cobalt phosphosulphide [Pca2₁] by r2SCAN (remark: signs depend on the cell's orientation) -> second harmonic generation (SHG) coefficient d33 45.1 pm/V, second harmonic generation (SHG) coefficient d32 -21.3 pm/V, second harmonic generation (SHG) coefficient d31 -17.0 pm/V
FeIrBr6 [P-31c] by r2SCAN+U+rVV10 -> root mean square atomic displacement (Fe, ∥ c, 298 K) 0.133 angstrom, rms displacement of Fe perpendicular to c at 298 K 0.112 angstrom, root mean square atomic displacement (Ir, ∥ c, 298 K) 0.111 angstrom, rms displacement of Ir perpendicular to c at 298 K 0.095 angstrom, root mean square atomic displacement (Br, ∥ c, 298 K) 0.131 angstrom, rms displacement of Br perpendicular to c at 298 K 0.119 angstrom
Dy₂CuGe₄O₁₂ [P1̄] by r2SCAN and HSE06 -> strongest infrared line wavenumber 759 1/cm, intensity of the strongest IR band 2070 km/mol, sum of infrared (IR) band intensities 12093 km/mol, highest infrared-active longitudinal optical mode frequency 905 1/cm
Ba2SrGa2As4 [C2/m] by r2SCAN+SOC (remark: The undoped crystal's own electrons and holes change the coefficient by 10 μV/K or more up to 10¹⁹ per cm³ at 300 K, up to 10²⁰ at 600 K and up to 10²⁰ at 900 K, and the second set's often at heavier doping and lower temperature too. Those values, of which some even have their sign reversed, hang on the gap, and on giving electrons and holes the same relaxation time. r2SCAN usually makes a gap too narrow. HSE06 gives these bands a gap of 0.44 eV) -> σ/τ at zero doping and T = 300 K 0.12 ×10¹⁸ per Ω m s, σ/τ at zero doping and T = 600 K 1.7 ×10¹⁸ per Ω m s, σ/τ at zero doping and T = 900 K 5.0 ×10¹⁸ per Ω m s